Simulation summary

We ran LAK on r²SCAN geometries on an O atom (of a hydroxyl; neighbours Zn at 1.94 Å (which has 4 O), In at 2.11 Å (5 O); H at 0.990 Å; 0.99 Å from the defect) at interstitial H (charge +1; as a hydroxyl; nearest metals Zn at 2.5 Å, In at 2.6 Å, Ga at 2.9 Å, Zn at 2.9 Å and Zn at 3.1 Å) in a-InGaZnO4 obtained at a quenching rate of 3 K ps⁻¹ (remark: such values missed their lab check; a learned potential made the glass; includes a lasting rearrangement of the glass) and found that its quadrupole coupling C_Q of ¹⁷O is -4.72 MHz and its field-gradient asymmetry η is 0.38.